Computed values

compound; symmetry; case; functional; remark; result
YLuTa2O8; C2, #5; +3% axial strain in the [010] direction; r2SCAN; doubtful; CBM effective mass 1.46 mₑ
ordered Cs2Na0.5Li0.5SbCl6; I4/mmm, #139; -3% axial strain in the [001] direction; PBEsol; -; "lattice parameter a 10.71 Å; c 10.26 Å; crystal density 3.469 g/cm^3; mean nearest-neighbour distance 2.793 Å; shortest center-to-vertex distance in the Cs coordination polyhedron 3.709 Å; maximum distance from Cs to its first-shell neighbors 3.792 Å"
VWC2; P3m1, #156; in the TaWC2 lattice; PBEsol; -; "DOS(E_F) 0.718 states/eV per atom; ⟨v_F⟩ 3.022 10⁵ m/s"
PbMgSeTe; P3m1, #156; at 4.5 GPa; GW (G0W0 from PBE); -; calculated VBM–CBM gap 0.98 eV